Relaxed structures from a DFT study of these cases:
- W on Zn's site with added H near the interface of amorphous HfO2 on amorphous InGaZn4O7
- W on Zn's site near the interface of amorphous HfO2 on amorphous InGaZn4O7

They can include metastable forms and reference structures, such as a clean host or a free molecule. Learned potentials proposed many of the starting structures, and made any amorphous part.

A periodic cell (Ga11Hf40In11O157WZn43, charge +2), relaxed in r2SCAN:
263
Lattice="11 0 0 0 11 0 0 0 26.5684" pbc="T T T"
O 4.391 8.578 0.07
O 10.942 7.093 0.537
O 2.963 6.424 0.608
In 1.467 2.525 0.839
O 6.756 8.95 0.921
O 9.71 9.477 0.882
Zn 7.339 7.101 1.11
Zn 0.12 10.793 1.053
O 6.173 5.546 1.314
O 1.883 9.975 1.277
Zn 5.899 1.775 1.433
Zn 2.862 8.352 1.373
O 1.283 4.482 1.464
O 5.164 10.96 1.515
In 7.975 10.491 1.592
O 10.848 1.568 2.02
Zn 4.412 5.995 1.953
Zn 3.309 0.047 2.109
Zn 10.16 7.901 2.175
O 7.789 1.426 2.311
O 2.612 1.845 2.461
Zn 5.522 9.139 2.513
O 5.377 3.238 2.56
O 8.886 4.115 2.681
Zn 6.911 4.354 2.695
Ga 9.285 2.351 2.775
O 8.416 7.246 2.788
O 4.202 7.803 2.825
Zn 1.458 5.174 3.215
O 3.441 5.424 3.607
O 7.029 9.944 3.589
Zn 0.974 1.837 3.712
In 3.721 3.207 3.728
O 0.102 6.507 3.65
O 10.251 9.172 3.911
O 3.969 10.577 3.981
In 9.037 5.697 4.125
Zn 5.767 0.236 4.376
O 1.708 3.523 4.436
Zn 8.197 8.665 4.437
O 9.95 1.875 4.516
O 7.074 4.882 4.618
Ga 3.621 7.069 4.56
O 2.18 8.355 4.574
Zn 10.129 10.938 4.715
Ga 0.393 7.953 4.77
O 5.015 2.068 5.036
O 1.267 0.304 5.095
Ga 2.732 10.036 5.164
Zn 6.351 3.37 5.475
O 8.259 7.191 5.686
O 5.041 7.408 5.681
Zn 1.045 4.683 5.92
O 10.044 4.962 5.874
Zn 9.559 3.067 6.1
Zn 6.507 6.157 6.064
O 8.899 10.408 6.119
O 2.362 6.083 6.297
O 6 10.859 6.389
Ga 1.184 1.354 6.645
O 0.083 7.938 6.581
O 7.759 2.434 6.739
Zn 5.364 8.995 6.732
Zn 4.669 1.319 6.776
Ga 7.686 0.517 6.927
O 0.452 2.993 6.941
O 5.369 4.537 6.897
O 3.29 9.505 6.883
In 9.469 6.567 7.332
O 2.853 1.149 7.418
Zn 10.195 9.569 7.361
Zn 3.704 5.293 7.48
Zn 1.987 7.661 7.543
O 0.141 0.277 7.729
O 7.66 5.513 8.028
In 6.609 3.65 8.411
O 6.353 8.353 8.356
O 5.23 2.04 8.523
Ga 2.656 10.468 8.461
O 7.709 0.291 8.747
Zn 0.633 3.897 8.723
O 10.682 5.587 8.774
O 9.418 8.396 8.767
O 2.598 4.155 8.915
O 3.508 6.906 8.856
O 1.494 9.067 8.87
Zn 3.316 2.365 9.221
Zn 4.636 8.376 9.43
Ga 0.239 0.935 9.454
Zn 5.762 0.534 9.588
In 6.728 6.452 9.616
O 4.203 10.266 9.588
O 10.65 2.603 9.82
In 7.726 9.359 9.767
O 2.043 0.782 9.85
O 5.33 4.906 10.078
In 10.965 8.939 10.311
Zn 8.263 1.365 10.439
O 7.371 3.129 10.434
In 3.279 5.543 10.449
O 10.116 10.88 10.409
Ga 10.267 5.922 10.504
O 6.032 7.972 10.87
O 8.415 6.134 10.954
O 4.054 2.101 11.085
O 0.519 7.112 11.149
O 6.905 10.985 11.086
Zn 5.565 3.353 11.358
O 8.926 8.879 11.501
In 3.339 10.98 11.513
Zn 8.396 4.263 11.678
Zn 10.709 2.629 11.768
O 10.396 4.567 11.776
O 1.598 9.809 11.959
O 2.268 4.611 12.079
O 3.653 6.894 12.202
Zn 9.384 10.626 12.245
Zn 1.993 7.966 12.279
O 9.054 1.583 12.354
Zn 2.687 2.665 12.368
Zn 8.213 7.449 12.51
Ga 5.152 7.942 12.554
O 4.721 9.732 12.59
Zn 6.368 10.807 12.929
O 0.974 1.826 12.951
Zn 0.646 5.405 13.069
O 5.163 3.993 13.188
O 3.644 0.865 13.511
O 6.543 7.043 13.454
O 8.199 4.11 13.621
Zn 3.531 5.094 13.569
Zn 1.067 10.847 13.669
O 6.524 1.615 13.823
Ga 8.265 2.263 13.945
O 1.243 7.183 13.909
O 10.205 9.917 13.869
Zn 6.49 5.078 13.997
O 9.584 6.829 14.087
O 7.243 9.638 14.251
O 2.915 3.175 14.362
O 10.917 4.31 14.643
Zn 4.002 10.226 14.581
Hf 4.766 2.219 14.679
O 4.551 8.274 14.773
Hf 1.085 2.659 14.942
W 10.654 8.127 14.85
O 2.007 9.539 14.919
O 9.367 1.528 15.251
O 3.155 5.705 15.368
Hf 8.734 10.344 15.371
Hf 9.25 5.128 15.485
Hf 2.699 7.65 15.518
O 1.068 0.812 15.575
O 7.299 5.904 15.631
Hf 6.525 7.861 15.551
O 4.717 0.667 16.041
O 5.089 3.732 16.059
O 8.534 8.371 16.065
O 8.125 3.67 16.273
O 0.796 7.454 16.313
O 10.534 9.585 16.287
O 7.489 0.474 16.481
O 1.753 3.344 16.749
O 5.371 6.621 16.963
O 5.953 9.112 17.041
Hf 1.434 10.351 16.97
Hf 3.355 4.609 17.104
O 2.934 8.854 17.206
O 9.741 5.873 17.284
Hf 8.702 1.986 17.388
Hf 6.552 4.783 17.392
Hf 5.833 0.11 17.643
Hf 10.204 7.856 17.609
O 10.283 0.832 18.043
O 2.124 0.791 18.081
O 10.17 3.344 18.202
O 2.988 6.274 18.199
Hf 4.502 7.943 18.226
Hf 0.964 2.332 18.472
O 4.885 4.311 18.483
O 7.546 3.28 18.622
O 0.35 9.49 18.623
O 7.553 5.978 18.752
O 8.777 8.761 18.844
O 7.672 0.631 18.871
O 4.76 9.916 18.944
O 2.352 3.837 19.104
O 5.163 1.535 19.169
Hf 9.168 4.827 19.293
O 0.451 7.053 19.311
Hf 9.465 10.634 19.587
O 5.637 7.484 19.833
Hf 1.822 5.692 20.037
Hf 4.207 3.236 20.078
Hf 7.682 7.748 20.244
O 0.793 1.943 20.441
Hf 1.121 8.78 20.373
Hf 7.268 2.054 20.512
Hf 4.406 10.991 20.548
O 10.946 4.674 20.57
O 2.817 7.56 20.586
O 2.457 10.32 20.567
O 9.15 1.276 20.771
O 9.013 6.436 20.827
O 8.611 3.732 20.873
O 5.881 3.5 21.095
O 10.928 10.36 21.053
O 3.421 1.672 21.219
O 3.497 4.928 21.175
O 8.405 9.583 21.223
O 6.253 0.456 21.339
Hf 10.304 2.781 21.56
Hf 4.703 7.433 21.689
Hf 1.667 0.688 21.893
O 4.728 9.488 21.909
O 10.974 7.994 22.043
O 6.76 8.016 22.122
O 1.366 5.914 22.26
Hf 10.158 5.928 22.456
O 5.725 5.925 22.614
O 7.525 2.363 22.725
Hf 6.626 10.041 22.732
O 1.621 3.143 22.825
O 10.865 1.158 22.904
Hf 9.932 9.866 22.863
Hf 6.506 4.097 23.004
O 1.631 9.717 23.038
Hf 2.851 4.585 23.093
O 10.298 3.982 23.195
O 8.256 5.5 23.391
O 3.561 7.337 23.354
Hf 1.532 7.68 23.464
O 4.575 3.492 23.618
O 8.315 10.874 23.564
O 8.872 8.247 23.739
O 2.369 0.965 23.835
Hf 7.118 7.088 24.083
O 5.717 0.542 24.214
Hf 0.52 2.42 24.515
O 10.929 6.701 24.451
O 6.085 8.877 24.485
Hf 7.715 1.499 24.656
O 2.415 5.669 24.775
O 10.772 9.692 24.765
Hf 4.075 1.871 24.859
Zn 9.152 4.136 24.904
O 9.537 2.076 25.046
O 7.224 3.608 24.984
Hf 1.858 10.393 25.09
O 5.613 6.079 25.218
O 2.103 8.354 25.303
Hf 3.915 7.107 25.433
O 2.399 2.934 25.544
Hf 9.852 8.094 25.644
O 10.985 4.078 25.739
O 3.681 0.033 25.793
O 8.178 7.02 25.896
O 0.807 0.897 26.054
Hf 5.564 10.156 26.061
O 7.278 0.358 26.315
Zn 5.938 4.396 26.283
O 5.157 2.584 26.352
Hf 1.093 5.634 26.382

A periodic cell (Ga11Hf40In11O157WZn43, charge +2), relaxed in r2SCAN:
263
Lattice="11 0 0 0 11 0 0 0 26.5684" pbc="T T T"
O 4.383 8.579 0.076
O 10.935 7.092 0.537
O 2.958 6.424 0.61
In 1.469 2.516 0.844
O 6.752 8.948 0.918
O 9.705 9.476 0.877
Zn 7.337 7.099 1.111
Zn 0.12 10.787 1.054
O 6.172 5.543 1.314
O 1.875 9.968 1.31
Zn 5.9 1.772 1.428
Zn 2.858 8.349 1.382
O 1.282 4.475 1.466
O 5.162 10.957 1.518
In 7.972 10.488 1.59
Zn 4.411 5.992 1.949
O 10.851 1.562 2.022
Zn 3.309 0.041 2.119
Zn 10.161 7.902 2.175
O 7.79 1.421 2.314
O 2.616 1.84 2.465
Zn 5.522 9.135 2.515
O 5.383 3.23 2.563
O 8.89 4.109 2.678
Zn 6.915 4.35 2.692
Ga 9.289 2.345 2.776
O 8.418 7.242 2.787
O 4.204 7.797 2.826
Zn 1.461 5.166 3.217
O 3.444 5.417 3.604
O 0.107 6.501 3.648
O 7.032 9.938 3.589
Zn 0.978 1.831 3.715
In 3.726 3.203 3.729
O 10.258 9.165 3.907
O 3.977 10.568 3.986
In 9.043 5.691 4.121
Zn 5.773 0.237 4.372
O 1.713 3.516 4.436
Zn 8.202 8.66 4.438
O 9.955 1.867 4.516
O 7.081 4.874 4.616
Ga 3.626 7.059 4.559
O 2.188 8.346 4.579
Zn 10.139 10.929 4.71
Ga 0.399 7.946 4.767
O 5.017 2.063 5.039
O 1.275 0.295 5.097
Ga 2.741 10.027 5.168
Zn 6.359 3.361 5.47
O 8.269 7.182 5.684
O 5.051 7.397 5.674
Zn 1.051 4.673 5.919
O 10.052 4.952 5.87
Zn 9.567 3.058 6.101
Zn 6.517 6.148 6.063
O 8.908 10.393 6.111
O 2.369 6.071 6.293
O 6.008 10.857 6.384
Ga 1.19 1.343 6.648
O 0.092 7.928 6.578
O 7.765 2.424 6.736
Zn 5.383 8.99 6.712
Zn 4.672 1.313 6.779
Ga 7.697 0.505 6.919
O 0.46 2.983 6.94
O 5.377 4.524 6.896
O 3.307 9.496 6.885
In 9.482 6.555 7.328
O 2.858 1.135 7.425
Zn 10.204 9.559 7.359
Zn 3.709 5.276 7.474
Zn 1.996 7.653 7.536
O 0.142 0.27 7.73
O 7.675 5.493 8.021
O 6.375 8.342 8.327
In 6.614 3.634 8.408
O 5.23 2.025 8.534
Ga 2.674 10.457 8.468
O 7.725 0.276 8.736
Zn 0.642 3.881 8.724
O 10.688 5.569 8.773
O 3.515 6.892 8.838
O 9.431 8.383 8.765
O 2.609 4.133 8.918
O 1.503 9.063 8.863
Zn 3.326 2.345 9.243
Zn 4.653 8.363 9.384
Ga 0.258 0.92 9.456
Zn 5.778 0.508 9.576
In 6.753 6.429 9.608
O 4.216 10.249 9.596
O 10.65 2.584 9.814
In 7.741 9.339 9.762
O 2.059 0.768 9.865
O 5.338 4.895 10.078
In 10.979 8.928 10.309
Zn 8.285 1.361 10.42
O 7.376 3.118 10.426
In 3.283 5.541 10.439
O 10.137 10.867 10.415
Ga 10.28 5.911 10.503
O 6.05 7.961 10.823
O 8.429 6.129 10.963
O 4.066 2.068 11.126
O 0.535 7.105 11.128
O 6.936 10.979 11.068
Zn 5.572 3.344 11.361
O 8.93 8.869 11.507
In 3.357 10.952 11.544
Zn 8.4 4.252 11.668
Zn 10.703 2.608 11.763
O 10.401 4.546 11.768
O 1.623 9.776 11.979
O 2.267 4.609 12.057
O 3.672 6.886 12.19
Zn 9.396 10.623 12.242
Zn 2.661 2.677 12.333
Zn 1.975 7.922 12.322
O 9.049 1.582 12.353
Ga 5.181 7.93 12.486
Zn 8.285 7.425 12.556
O 4.788 9.719 12.568
O 0.979 1.807 12.936
Zn 6.422 10.818 12.902
Zn 0.616 5.363 13.087
O 5.16 3.998 13.186
O 6.539 7.069 13.453
O 3.623 0.77 13.589
O 8.196 4.118 13.61
Zn 3.517 5.104 13.551
Zn 1.088 10.824 13.664
O 6.524 1.625 13.808
O 1.245 7.056 13.911
O 10.16 9.924 13.883
Ga 8.273 2.272 13.951
Zn 6.487 5.088 13.981
O 9.641 6.839 14.084
O 2.91 3.152 14.322
O 7.178 9.654 14.294
Zn 4.251 10.232 14.609
Hf 4.762 2.236 14.669
O 10.894 4.249 14.656
O 4.47 8.319 14.827
Hf 1.09 2.621 14.937
W 10.715 8.172 14.889
O 1.589 9.304 14.922
O 9.383 1.524 15.249
O 3.165 5.685 15.364
Hf 8.713 10.34 15.381
O 1.129 0.758 15.544
Hf 9.252 5.148 15.464
Hf 2.635 7.61 15.547
Hf 6.512 7.863 15.55
O 7.286 5.903 15.612
O 4.762 0.695 16.05
O 5.077 3.727 16.059
O 8.507 8.351 16.056
O 8.124 3.673 16.256
O 0.773 7.38 16.397
O 10.467 9.606 16.351
O 7.496 0.496 16.488
O 1.765 3.318 16.734
O 5.381 6.637 16.963
O 5.944 9.132 17.038
Hf 1.375 10.344 17.007
Hf 3.348 4.61 17.105
O 2.914 8.922 17.169
O 9.69 5.864 17.289
Hf 8.708 2.004 17.382
Hf 6.551 4.793 17.382
Hf 10.162 7.844 17.611
Hf 5.848 0.129 17.663
O 10.288 0.846 18.046
O 2.096 0.794 18.092
O 10.168 3.358 18.21
O 2.98 6.312 18.155
Hf 4.49 7.975 18.202
Hf 0.958 2.344 18.482
O 4.879 4.325 18.479
O 7.544 3.292 18.615
O 0.308 9.489 18.655
O 7.527 5.984 18.766
O 8.736 8.771 18.846
O 7.668 0.641 18.875
O 4.748 9.935 18.943
O 2.342 3.864 19.093
O 5.164 1.55 19.177
Hf 9.15 4.833 19.297
O 0.431 7.054 19.33
Hf 9.453 10.634 19.59
O 5.606 7.504 19.82
Hf 1.803 5.706 20.042
Hf 4.201 3.252 20.078
Hf 7.657 7.748 20.24
Hf 1.101 8.784 20.393
O 0.784 1.96 20.451
Hf 7.256 2.059 20.513
Hf 4.391 0.001 20.551
O 10.929 4.681 20.582
O 2.797 7.564 20.588
O 2.442 10.326 20.565
O 9.139 1.28 20.773
O 8.999 6.443 20.824
O 8.595 3.737 20.877
O 5.871 3.51 21.094
O 10.915 10.373 21.065
O 3.406 1.685 21.21
O 3.486 4.937 21.172
O 8.395 9.588 21.228
O 6.241 0.46 21.341
Hf 10.287 2.784 21.567
Hf 4.685 7.44 21.685
Hf 1.655 0.695 21.891
O 4.711 9.495 21.91
O 6.741 8.023 22.118
O 10.953 8 22.053
O 1.354 5.92 22.258
Hf 10.145 5.928 22.449
O 5.71 5.93 22.608
O 7.51 2.367 22.727
Hf 6.612 10.046 22.734
O 1.615 3.156 22.84
O 10.857 1.166 22.911
Hf 9.912 9.873 22.867
Hf 6.499 4.106 23.004
O 1.629 9.715 23.031
Hf 2.847 4.598 23.094
O 10.283 3.986 23.201
O 8.242 5.508 23.383
O 3.546 7.332 23.351
Hf 1.516 7.681 23.47
O 4.567 3.498 23.62
O 8.299 10.883 23.567
O 8.848 8.26 23.748
O 2.369 0.967 23.827
Hf 7.104 7.093 24.083
O 5.705 0.545 24.217
Hf 0.51 2.427 24.521
O 10.913 6.703 24.45
O 6.065 8.878 24.484
Hf 7.702 1.506 24.66
O 2.401 5.673 24.779
O 10.768 9.686 24.76
Hf 4.067 1.875 24.858
Zn 9.144 4.143 24.909
O 7.218 3.618 24.984
O 9.525 2.079 25.05
Hf 1.851 10.397 25.077
O 5.6 6.081 25.216
O 2.098 8.361 25.303
Hf 3.904 7.113 25.434
O 2.391 2.931 25.552
Hf 9.84 8.093 25.644
O 10.974 4.081 25.743
O 3.669 0.035 25.797
O 8.169 7.012 25.894
O 0.801 0.892 26.052
Hf 5.553 10.158 26.064
O 7.267 0.362 26.318
Zn 5.931 4.399 26.282
O 5.155 2.585 26.35
Hf 1.085 5.631 26.39

A periodic cell (Ga11Hf40In11O157WZn43, charge +2), relaxed in r2SCAN:
263
Lattice="11 0 0 0 11 0 0 0 26.5684" pbc="T T T"
O 4.371 8.577 0.119
O 10.902 7.108 0.567
O 2.914 6.466 0.656
In 1.528 2.51 0.806
O 6.744 8.961 0.937
O 9.704 9.501 0.881
Zn 7.321 7.107 1.138
Zn 0.155 10.786 1.057
O 6.162 5.538 1.306
Zn 5.893 1.78 1.431
O 1.312 4.454 1.463
Zn 2.85 8.359 1.46
O 1.847 9.954 1.505
O 5.164 10.966 1.526
In 7.973 10.504 1.593
O 10.889 1.581 1.991
Zn 4.417 6.016 1.959
Zn 3.321 0.041 2.157
Zn 10.16 7.944 2.199
O 7.816 1.444 2.286
O 2.654 1.858 2.443
O 5.438 3.223 2.599
Zn 5.531 9.145 2.559
Ga 9.323 2.358 2.742
O 8.925 4.126 2.654
Zn 6.952 4.364 2.678
O 8.421 7.254 2.791
O 4.232 7.792 2.865
Zn 1.482 5.157 3.214
O 3.463 5.405 3.598
O 0.134 6.498 3.641
O 7.06 9.958 3.595
Zn 1.004 1.833 3.687
In 3.754 3.208 3.727
O 10.278 9.163 3.911
O 4.022 10.561 4.001
In 9.073 5.702 4.112
Zn 5.807 0.259 4.38
O 1.739 3.507 4.429
O 9.98 1.87 4.487
Zn 8.227 8.688 4.469
O 7.123 4.876 4.607
Ga 3.632 7.028 4.6
O 2.212 8.345 4.577
Zn 10.174 10.937 4.702
Ga 0.428 7.944 4.759
O 5.037 2.06 5.04
O 1.305 0.299 5.078
Ga 2.765 10.023 5.161
Zn 6.39 3.357 5.439
O 8.307 7.187 5.68
O 5.08 7.378 5.687
Zn 1.081 4.673 5.905
O 10.085 4.953 5.857
Zn 9.596 3.059 6.076
Zn 6.56 6.144 6.064
O 8.937 10.38 6.095
O 2.42 6.077 6.241
O 6.039 10.854 6.384
Ga 1.221 1.345 6.631
O 0.132 7.923 6.571
O 7.797 2.416 6.713
Zn 5.417 8.986 6.694
Zn 4.701 1.31 6.779
Ga 7.732 0.499 6.908
O 0.487 2.984 6.921
O 5.408 4.506 6.869
O 3.33 9.485 6.877
In 9.518 6.555 7.322
O 2.883 1.127 7.412
Zn 3.749 5.273 7.438
Zn 10.244 9.555 7.356
Zn 2.037 7.67 7.51
O 0.16 0.278 7.708
O 7.704 5.487 7.989
O 6.417 8.336 8.301
In 6.647 3.623 8.378
O 5.258 2.02 8.53
Ga 2.703 10.454 8.46
O 7.761 0.272 8.724
Zn 0.667 3.873 8.708
O 10.726 5.566 8.761
O 3.543 6.894 8.788
O 9.469 8.374 8.754
O 1.522 9.068 8.846
O 2.64 4.125 8.869
Zn 3.348 2.339 9.235
Zn 4.691 8.356 9.348
Ga 0.286 0.914 9.439
Zn 5.805 0.499 9.565
In 6.79 6.422 9.582
O 4.244 10.238 9.584
In 7.78 9.334 9.747
O 10.694 2.581 9.807
O 2.086 0.76 9.853
O 5.365 4.894 10.04
In 0.021 8.921 10.312
Zn 8.313 1.346 10.406
O 7.41 3.11 10.39
In 3.299 5.54 10.38
O 10.168 10.857 10.393
Ga 10.323 5.911 10.493
O 6.09 7.963 10.788
O 8.465 6.125 10.936
O 4.09 2.053 11.113
O 0.586 7.095 11.119
O 6.955 10.966 11.053
Zn 5.603 3.325 11.308
O 8.971 8.866 11.489
In 3.386 10.936 11.535
Zn 8.441 4.242 11.623
Zn 10.753 2.605 11.759
O 10.44 4.543 11.752
O 2.301 4.582 11.999
O 1.652 9.767 11.98
O 3.704 6.885 12.121
Zn 9.446 10.615 12.23
O 9.088 1.574 12.316
Zn 2.694 2.659 12.339
Zn 2.007 7.921 12.359
Ga 5.213 7.922 12.439
Zn 8.318 7.425 12.534
O 4.801 9.695 12.577
Zn 6.436 10.799 12.888
O 1.011 1.805 12.951
O 5.198 3.973 13.126
Zn 0.675 5.356 13.063
Zn 3.598 5.139 13.403
O 6.56 7.072 13.415
O 3.649 0.75 13.575
O 8.23 4.101 13.562
Zn 1.142 10.815 13.686
O 6.558 1.61 13.78
Ga 8.304 2.258 13.902
Zn 6.502 5.067 13.941
O 1.282 7.031 13.926
O 10.208 9.944 13.876
O 9.674 6.869 14.039
O 2.947 3.14 14.341
O 7.245 9.657 14.254
Hf 4.798 2.224 14.638
O 10.942 4.241 14.622
Zn 4.221 10.202 14.638
W 10.762 8.188 14.866
O 4.497 8.298 14.883
O 1.615 9.277 14.944
Hf 1.135 2.622 14.956
O 9.405 1.52 15.215
O 3.301 5.671 15.189
Hf 9.276 5.152 15.366
Hf 8.744 10.357 15.37
O 7.319 5.878 15.521
Hf 6.561 7.854 15.505
O 1.173 0.76 15.563
Hf 2.67 7.539 15.649
O 4.764 0.737 16.031
O 5.127 3.748 16.019
O 8.526 8.366 16.057
O 8.18 3.69 16.213
O 0.766 7.369 16.383
O 10.488 9.624 16.352
O 7.52 0.508 16.483
O 1.787 3.34 16.771
Hf 3.392 4.636 16.933
O 5.656 6.698 17.015
O 5.971 9.21 16.979
Hf 1.396 10.342 17.025
O 2.996 9.085 17.133
O 9.642 5.87 17.194
Hf 8.696 2.037 17.315
Hf 6.604 4.771 17.374
Hf 10.134 7.834 17.55
O 3.114 6.558 17.566
Hf 5.845 0.171 17.656
O 10.218 0.832 18.113
Hf 4.596 8.063 18.082
O 2.01 0.813 18.175
O 10.143 3.412 18.203
O 7.239 2.998 18.383
O 4.794 4.421 18.439
Hf 0.896 2.381 18.546
O 0.394 9.285 18.642
O 7.611 5.867 18.834
O 7.555 0.468 18.91
O 8.742 8.678 18.889
O 4.784 9.97 18.966
O 5.099 1.578 19.199
O 2.211 3.966 19.2
Hf 9.457 5.091 19.28
O 0.158 6.638 19.255
Hf 9.324 10.61 19.591
O 5.538 7.47 19.802
Hf 4.141 3.322 20.051
Hf 7.602 7.689 20.265
Hf 7.158 2.055 20.351
Hf 1.593 5.581 20.353
Hf 1.093 8.833 20.449
Hf 4.332 0.046 20.547
O 0.542 2.026 20.506
O 8.551 3.685 20.511
O 2.631 7.451 20.619
O 2.379 10.351 20.612
O 8.961 1.172 20.807
O 10.818 4.648 20.874
O 8.908 6.434 20.991
O 10.825 10.358 21.045
O 3.271 1.753 21.094
O 5.82 3.473 21.105
O 8.284 9.54 21.247
O 3.42 4.893 21.303
O 6.135 0.542 21.408
Hf 9.949 2.758 21.648
Hf 4.628 7.38 21.672
O 4.672 9.462 21.845
Hf 1.543 0.808 21.863
O 10.954 7.913 22.025
O 6.658 7.982 22.14
O 1.309 5.824 22.438
O 5.68 5.888 22.615
Hf 10.035 5.949 22.629
O 7.758 2.505 22.679
Hf 6.557 10.027 22.677
O 1.551 3.062 22.86
Hf 9.887 9.825 22.866
O 10.778 1.114 22.984
Hf 6.462 4.069 23
O 1.48 9.671 22.987
Hf 2.797 4.472 23.233
O 10.184 3.947 23.305
O 3.532 7.366 23.373
O 8.16 5.455 23.487
Hf 1.502 7.651 23.488
O 4.557 3.434 23.628
O 8.256 10.828 23.56
O 2.478 0.871 23.714
O 8.876 8.139 23.704
Hf 7.036 7.088 24.098
O 5.69 0.59 24.223
Hf 0.397 2.454 24.543
O 10.91 6.703 24.529
O 6.061 8.908 24.488
Hf 7.696 1.455 24.649
O 2.394 5.678 24.846
O 10.705 9.685 24.774
Hf 4.061 1.812 24.86
O 7.113 3.531 24.999
Zn 9.04 4.101 25.013
Hf 1.812 10.406 24.975
O 9.468 2.053 25.177
O 5.549 6.081 25.23
O 2.085 8.402 25.295
O 2.333 2.946 25.431
Hf 3.864 7.13 25.471
Hf 9.805 8.1 25.681
O 10.911 4.096 25.796
O 3.623 10.996 25.804
O 8.12 7.045 25.905
O 0.824 0.887 26.023
Hf 5.529 10.147 26.096
O 7.244 0.362 26.315
Zn 5.853 4.374 26.294
O 5.014 2.593 26.413
Hf 1.047 5.642 26.429
